According to PBEsol ΔSCF on r²SCAN+rVV10 geometries, a surface O atom (bonded to H and Al, and to B of the adsorbate; accepting an H bond from O; 0.1 Å below the adsorbate-free surface's top heavy atom; one of 2 alike) beside reacted BCl3 (split into BCl2 (on O) and Cl (on Al)) on hydroxylated α-Al$_{2}$O$_{3}$(0001) (5.1 terminal OH/nm², 5.1 bridging OH/nm²) (adsorbed at an areal density of 0.73/nm²) (remark: its lab check passed, but had no case like this; other products may be lower) has an O 1s core-level binding energy (CLBE, from the surface's pre-adsorption vacuum level, aligned to one measured peak) of 538.89 eV and an O 1s core-level shift with respect to the substrate line of 2.38 eV. According to PBEsol ΔSCF on r²SCAN+rVV10 geometries, a surface O atom (bonded to Hf, and to Ta of the adsorbate; accepting an H bond from O; 0.3 Å below the adsorbate-free surface's top heavy atom) beside the adsorbed product of the step O-H* + Ta(NMe2)5 → O-Ta(NMe2)4* + HNMe2 on hydroxylated monoclinic HfO2(-111), with 2.3 terminal OH, 2.3 bridging OH and 2.3 H2O per nm² (coverage 0.76 per nm²) (remark: its lab check passed, but had no case like this; the product may have lower forms) has an O 1s core-level binding energy (CLBE, from the surface's pre-adsorption vacuum level, aligned to one measured peak) of 534.92 eV and an O 1s core-level shift with respect to the substrate line of 0.04 eV. According to HSE06 ΔSCF on r²SCAN+rVV10 geometries, a surface O atom (bonded to Si, and to Si of the adsorbate; 0.4 Å below the adsorbate-free surface's top heavy atom) beside the adsorbed product of the step O-H* + SiHMe(OEt)2 → O-SiHMe(OEt)* + EtOH on am-SiO$_{2}$ with a surface OH concentration of 4.1 per nm² (adsorbed at an areal density of 0.69/nm²) (remark: its lab check passed, but had no case like this; one small patch, and a learned potential made the glass; the surface is metastable, as it has a lower form; the product may have lower forms) has an O 1s core-level binding energy (CLBE, from the surface's pre-adsorption vacuum level, aligned to one measured peak) of 537.89 eV and an O 1s core-level shift with respect to the substrate line of -0.28 eV.